Calculated properties

Q: What does r²SCAN give for interstitial Ir in β-Si3N4 in P63/m (net spin 1 μB at charge 0 and 0 μB at charge -1) (remark: the carrier changes its orbital on the way; from an extrapolated curve; such barriers missed their lab check, and real ones can be far lower)?
A: The classical hole capture barrier at charge -1 from the configuration coordinate diagram is 0.32 eV.

Task: estimate the HISS result for the point defect Sn<sub>Si</sub> in sinoite (Si<sub>2</sub>N<sub>2</sub>O) (μ<sub>tot</sub>(q = -1) = 1 μB, μ<sub>tot</sub>(q = -2) = 0 μB) (remark: one charge is never the lowest (negative U); one vibration describes it poorly; such barriers missed their lab check, and real ones can be far lower).
Answer: classical electron capture barrier at charge -1 from the configuration coordinate diagram 0.04 eV, Marcus barrier for electron capture in charge state -1 0.00 eV and Marcus barrier height for hole trapping at the defect with charge -2 0.97 eV

Q: What does HSE give for the (In<sub>Hf</sub> + V<sub>O</sub>) complex in baddeleyite-type HfO<sub>2</sub> (oxygen site having 3 hafnium neighbours, mean distance 2.08 Å, excess of spin-up over spin-down worth 1 μB at charge +2 and 0 μB at charge +1) (remark: the host also self-traps holes; from an extrapolated curve; such barriers missed their lab check, and real ones can be far lower)?
A: The classical hole capture barrier at charge +1 from the configuration coordinate diagram is 0.19 eV and the Marcus barrier height for hole trapping at the defect with charge +1 is 0.21 eV.

Task: estimate the r²SCAN result for the point defect V<sub>O</sub> in beta-Ga<sub>2</sub>O<sub>3</sub> (O sublattice position coordinated by 3 Ga atoms, mean separation 1.91 Å, total spin magnetization 0 μB (charge state +2), 1 μB (charge state +1), metastable state of the +2 defect) (remark: one charge is never the lowest (negative U); one vibration describes it poorly; the host also self-traps holes; such barriers missed their lab check, and real ones can be far lower).
Answer: classical hole capture barrier at charge +1 from the configuration coordinate diagram 0.07 eV

Q: What does HSE give for interstitial F in InGaZnO4 in P2/m (with its cations ordered, net spin 3 μB at charge +2 and 2 μB at charge +1, in a metastable form at charge +1) (remark: the same atoms are lower as another defect; the carrier changes its orbital on the way; from an extrapolated curve; such barriers missed their lab check, and real ones can be far lower)?
A: The classical electron capture barrier at charge +2 from the configuration coordinate diagram is 0.42 eV, the Marcus barrier for electron capture in charge state +2 is 0.83 eV and the Marcus barrier height for hole trapping at the defect with charge +1 is 0.22 eV.

Task: estimate the HSE result for the point defect Ir<sub>i</sub> in diamond cubic Si (μ<sub>tot</sub>(q = 0) = 1 μB, μ<sub>tot</sub>(q = -1) = 0 μB) (remark: from an extrapolated curve; such barriers missed their lab check, and real ones can be far lower).
Answer: classical hole capture barrier at charge -1 from the configuration coordinate diagram 0.37 eV

Task: estimate the HSE result for B on Ga's site next to a vacancy of Ga in wurtzite GaN in P63mc (net spin 3 μB at charge 0 and 2 μB at charge -1, in a metastable form at charge -1) (remark: the spin is unsure; from an extrapolated curve; such barriers missed their lab check, and real ones can be far lower).
Answer: classical hole capture barrier at charge -1 from the configuration coordinate diagram 0.97 eV

Q: What does HSE give for the point defect Si<sub>i</sub> in α-quartz SiO<sub>2</sub> in No. 154 (spin-polarized, total moment 0 μB at charge state +4 and 1 μB at charge state +3, not the lowest-energy structure but a metastable one at charge state +4) (remark: one charge is never the lowest (negative U); an unsure charge correction; one vibration describes it poorly; such barriers missed their lab check, and real ones can be far lower)?
A: The classical hole capture barrier at charge +3 from the configuration coordinate diagram is 0.38 eV and the Marcus barrier height for hole trapping at the defect with charge +3 is 0.19 eV.

Task: estimate the HISS result for the point defect V<sub>In</sub> in bixbyite In<sub>2</sub>O<sub>3</sub> (indium site having 6 oxygen neighbours, mean distance 2.19 Å, excess of spin-up over spin-down worth 3 μB at charge +2 and 2 μB at charge +1) (remark: the same atoms are lower as another defect; the spin is unsure; the host also self-traps holes; such barriers missed their lab check, and real ones can be far lower).
Answer: classical hole capture barrier at charge +1 from the configuration coordinate diagram 0.00 eV and Marcus barrier height for hole trapping at the defect with charge +1 0.00 eV

Q: What does r²SCAN give for the (Ti<sub>Si</sub> + V<sub>C</sub>) complex in 4H-SiC (hk configuration, C(h) and Si(k) sites, total magnetic moment 1 μ_B for q = -1 and 0 μ_B for q = -2) (remark: from an extrapolated curve; such barriers missed their lab check, and real ones can be far lower)?
A: The classical hole capture barrier at charge -2 from the configuration coordinate diagram is 1.91 eV.

Task: estimate the r²SCAN result for the point defect Fe<sub>Al</sub> in alpha-Al<sub>2</sub>O<sub>3</sub> in No. 167 (μ<sub>tot</sub>(q = -1) = 4 μB, μ<sub>tot</sub>(q = -2) = 3 μB) (remark: such barriers missed their lab check, and real ones can be far lower).
Answer: classical electron capture barrier at charge -1 from the configuration coordinate diagram 0.06 eV and Marcus barrier for electron capture in charge state -1 0.06 eV

Q: What does DD-r²SCAN give for the point defect Co<sub>i</sub> in zinc-blende SiGe (ordered alloy, total magnetic moment 2 μB for q = +1 and 3 μB for q = 0) (remark: such barriers missed their lab check, and real ones can be far lower)?
A: The classical electron capture barrier at charge +1 from the configuration coordinate diagram is 1.00 eV and the Marcus barrier for electron capture in charge state +1 is 0.48 eV.